DFT results

| compound | space group | system | theory | remark | formation enthalpy [eV per atom] |
|---|---|---|---|---|---|
| Ir8Mo | I4/mmm, No. 139 | - | PET-MAD-S 1.6 (machine-learned potential) | - | -0.1 |
| NiPdCaSrAs4 | P1, No. 1 | - | DFT (PBEsol) | - | -0.8 |
| Y5Ga2Ge2 | Cm | - | hybrid DFT (HSE06) | - | -0.8 |
| NiO2F | C222_1, No. 20 | - | DFT (PBEsol) | - | -0.8 |
| SnMgRb2Te4 | I-42m, No. 121 | - | DFT (LDA) | - | -0.8 |
| Al5P4Sb | I-4 | - | SevenNet-0 (machine-learned potential) | - | -0.5 |
| CuPt2SrSi2 | P-3m1, No. 164 | - | DFT (r2SCAN) | - | -0.8 |
| CuHf3C | Cmcm, No. 63 | - | hybrid DFT (HSE06) | doubtful: it includes the strain energy of another functional's geometry | -0.5 |
| SbS2 | C2/m | - | r2SCAN+D3(BJ) | - | -0.3 |
| Zn2NiSc3 | P4/mmm, No. 123 | - | DFT (PBEsol) | - | -0.4 |
| Mn4AlGa3Ge4 | I4mm | - | DFT (r2SCAN) | - | -0.1 |
| Cu2La4O | I4/mmm, No. 139 | - | BLYP | doubtful: it includes the strain energy of another functional's geometry | -0.9 |
| Ta6CN5 | Amm2 | - | DFT (r2SCAN) | - | -1.2 |
| Ag2SbTe2Se | Cmc2_1, No. 36 | - | DFT (r2SCAN) | - | -0.1 |
| Ba4CaF10 | I4/m | - | r2SCAN+SOC | doubtful: it includes the strain energy of another functional's geometry | -4.2 |
| IrRuMnNb | F-43m, No. 216 | - | DFT (LDA) | doubtful: it includes the strain energy of another functional's geometry | -0.1 |
| ZrSi2O6 | C2/c, No. 15 | - | DFT (PBEsol) | - | -3.0 |
| Ni2CoSi3 | P2_1/m, No. 11 | - | PET-OMat-S (machine-learned potential) | - | -0.5 |
| Pt2InS3 | P-3m1 | - | DFT (PBEsol) | - | -0.5 |
| Ru5Hf4Y | P4/mmm, No. 123 | - | vdW-DF2 | doubtful: it includes the strain energy of another functional's geometry | -0.7 |
| Mo3W2S4Se6 | Cm, No. 8 | 2D sheet, 1 layer | HSE06+D3(BJ) | doubtful: it includes the strain energy of another functional's geometry | -0.7 |
| Cs2CuAuCl6 | I4/mmm | - | DFT (r2SCAN) | - | -1.3 |
| Pb4Sn4S2Te3Se3 | P2/m | - | PET-MAD-S 1.6 (machine-learned potential) | - | -0.5 |
| Mg6AuGa | I4/mmm | - | AM05 | doubtful: it includes the strain energy of another functional's geometry | -0.2 |